Computed values

## am-Al2O3 with a surface OH concentration of 7.2 per nm², surface O atom (bonded to H and Al, and to Hf of the adsorbate; donating an H bond to O; 0.6 Å below the adsorbate-free surface's top heavy atom) beside intact adsorbed Hf(MeCp)2Me(OMe), surface concentration Γ = 0.45 nm⁻²
r2SCAN+rVV10 results
remark: one small patch, and a learned potential made the glass; the surface is metastable, as it has a lower form; a bond of the surface opens
O-H bond distance: 0.96 Å
O-Al bond distance: 1.81 Å
bond length between surface O and adsorbate Hf: 2.22 Å
r(H···O) as hydrogen-bond donor: 2.08 Å

## clean β-Si3N4(0001) slab, O atom (bonded to H and C; donating an H bond to N) of intact adsorbed HCOOH, surface concentration Γ = 0.67 nm⁻²
r2SCAN+rVV10 results
remark: the surface is metastable, as it has a lower form; at best metastable, as a reacted form is lower
O-H bond distance: 0.97 Å
O-C bond distance: 1.37 Å
r(H···N) as hydrogen-bond donor: 2.35 Å
height along the surface normal, measured from the adsorbate-free slab's topmost heavy atom: 1.4 Å

## α-cristobalite SiO2(101) with 4.9 Q³ silanols/nm², surface O atom (bonded to H and Si, and to Ga of the adsorbate; donating an H bond to O; 0.3 Å below the adsorbate-free surface's top heavy atom) beside intact adsorbed GaMe2Cl, surface concentration Γ = 0.61 nm⁻²
r2SCAN+rVV10 results
O-H bond distance: 0.98 Å
O-Si bond distance: 1.66 Å
bond length between surface O and adsorbate Ga: 2.13 Å
r(H···O) as hydrogen-bond donor: 2.08 Å

## hydroxylated (111) surface of MgO with a bridging OH coverage of 13.1 nm⁻², surface O atom (bonded to H and 3 Mg, and to C of the adsorbate; donating an H bond to O; 0.3 Å above the adsorbate-free surface's top heavy atom) beside intact adsorbed CF2, surface concentration Γ = 1.09 nm⁻²
r2SCAN+rVV10 results
remark: at best metastable, as a reacted form is lower
O-H bond distance: 0.99 Å
minimum O–Mg bond length: 2.21 Å
length of the longest oxygen–magnesium bond: 2.41 Å
bond length between surface O and adsorbate C: 1.49 Å
r(H···O) as hydrogen-bond donor: 1.93 Å